Formula & System & Method & B-Cl distance (bond that the reaction forms) [Å] & B-Cl Mayer bond order (bond that the reaction forms) \\
\hline
the reactant complex of the gas-phase ligand exchange InH2Cl + BH3 → InH3 + BH2Cl & singlet & ωB97X-D3(BJ) & 3.88 & 0.00 \\